First-principles data

According to DD-PBE0, a molecule of O2 occupying an interstice of a low-density amorphous InGaZnO4 network (mass density 5.24 g/cm³) (site beside a cavity, triplet O2 when q = 0, no metal–O bond at either end, n-type limit with E_F at the CBM, vs. O2 gas) (remark: a learned potential made the glass; not checked against measurements, and a related check on crystals missed; without dispersion; one site in one model) has an energy required to form the defect in charge state 0 of 0.05 eV.